Calculated properties

PBEsol predicts that a (110)-oriented Zr₂Ru₆B surface [Fm3̄m] has a work function of 4.25 eV. r2SCAN predicts that a (111)-oriented Ag₃Hg surface [Pm3̄m] has a work function of 4.43 eV. r2SCAN predicts that a (011)-oriented MoTc₄Si₃ surface [C2/m] has a work function of 4.73 eV. r2SCAN gives the (10-11) surface of HfBeGe [P63/mmc] a work function of 3.83 eV. r2SCAN predicts that a (112)-oriented Na₄Pd₂O surface [I4/mmm] has a work function of 2.61 eV. r2SCAN+rVV10 predicts that a (100)-oriented K₂HfReO₆ surface [Fm3̄m] has a work function of 2.15 eV. r2SCAN gives a (312)-oriented surface of FeSn₂ (iron distannide) [I4/mcm] a work function of 4.25 eV. r2SCAN predicts that a (112̄6)-oriented CaAl₃ surface [R3̄m] has a work function of 3.58 eV.